Calculated properties

monoclinic ZrO2 [P21/c], Ti-C pair (Ti_{Zr}–C_{O}) | PBE0 (remark: the host may rearrange around C_O–Ti_Zr(+6); C_O–Ti_Zr(+6) may not be converged) | transition level above valence band (+6/+4): 2.68 eV
Mg4CdS5 [I-4m2], interstitial S | HSE | transition level above valence band (+2/+1): 0.40 eV | transition level below conduction band (+2/+1): 3.34 eV | transition level above valence band (+1/0): 0.61 eV | transition level below conduction band (+1/0): 3.13 eV | transition level above valence band (0/-2): 3.46 eV | transition level below conduction band (0/-2): 0.28 eV
Cu2In2SeS3 [C2], N dopant on a Se site | r2SCAN with HSE06 band edges | transition level above valence band (0/-1): 0.05 eV | transition level below conduction band (0/-1): 1.04 eV
BaAlNbO5 [C2/c], O interstitial | HSE | transition level above valence band (+2/+1): 1.04 eV | transition level below conduction band (+2/+1): 3.44 eV | transition level above valence band (+1/0): 1.21 eV | transition level below conduction band (+1/0): 3.27 eV | transition level above valence band (0/-2): 2.87 eV | transition level below conduction band (0/-2): 1.61 eV
MgCdSe2 [R3m], missing Se atom, at (0, 0, 0.88), Wyckoff 3a | HSE | transition level above valence band (+2/0): 1.25 eV | transition level below conduction band (+2/0): 1.06 eV
4H-SiC [P63mc], K dopant on a Si site, at (0, 0, 0), Wyckoff 2a | DD-RSH-CAM | transition level above valence band (+1/0): 1.34 eV | transition level below conduction band (+1/0): 2.01 eV | transition level above valence band (0/-1): 1.92 eV | transition level below conduction band (0/-1): 1.44 eV | transition level above valence band (-1/-2): 2.26 eV | transition level below conduction band (-1/-2): 1.10 eV
cubic Y2O3, Ge-F pair (Ge_{Y}–F_{O}) | PBE0 (remark: some electrons of F_O–Ge_Y(-4) may be the host's own; the host may rearrange around F_O–Ge_Y(-4)) | transition level above valence band (-2/-4): 5.90 eV
Sr3In2P4 [Pnnm], C dopant on a P site, 4g site at (0.24, 0.57, 0) | HSE | transition level above valence band (0/-1): 0.66 eV | transition level below conduction band (0/-1): 0.67 eV